First-principles data

Calculations on K2TlGa3I6 (C2/m, no. 12) with r2SCAN+rVV10 yield an average QTAIM atomic volume of K of 22.3 Å^3, an average QTAIM atomic volume of Tl of 33.8 Å^3, an average QTAIM atomic volume of Ga of 25.3 Å^3 and an average QTAIM atomic volume of I of 51.6 Å^3.
With r2SCAN+rVV10, we obtain for C22H26CdN8O6 (P-1, no. 2) a C44 of 8.1 GPa, a C55 of 10.0 GPa, a C66 of 3.7 GPa, a C14 of -4.0 GPa, a C15 of 1.0 GPa and a C16 of -1.4 GPa.
Calculations on Li2CdGeBr6 (R3, no. 146) with r2SCAN + SOC yield an electronic band gap at the r2SCAN+SOC level of 2.85 eV.
With r²SCAN, we obtain for HfNb3Fe8 (P3m1, no. 156) an average QTAIM atomic volume of Hf of 13.8 Å^3, an average QTAIM atomic volume of Nb of 15.3 Å^3 and an average QTAIM atomic volume of Fe of 13.4 Å^3.
Calculations on C16H13Cl2FN2OS (P-1, no. 2) with r2SCAN+rVV10 yield an n-type DOS effective mass of 11 m₀, an effective DOS Nc (T = 300 K) of 9.7e+20 cm^-3, an energy offset of the second conduction band from the first of 0.03 eV, a hole effective mass mp* of 8.9 m₀, a density-of-states mass md* for holes of 6.2 m₀ and an effective valence band density of states (300 K) of 3.9e+20 cm^-3.
Calculations on LaIBrF (R3m) with r2SCAN+rVV10 yield a mean Bader charge on lanthanum atoms of 2.11 e, a mean Bader charge on iodine atoms of -0.61 e, a mean Bader charge on bromine atoms of -0.68 e and a mean Bader charge on fluorine atoms of -0.82 e.
Calculations on C6H4N4S (Pbcn) with r2SCAN+rVV10 yield an effective hole mass along the crystallographic c axis of 1.8 m₀, a mh* along a of 3.8 m₀ and a hole mass along the b-axis of 37 m₀.
Calculations on C16H20AuN4NaO4S6 (P-1, no. 2) with r2SCAN+rVV10 yield a NN Au–S separation of 2.32 Å and a NN Na–O separation of 2.33 Å.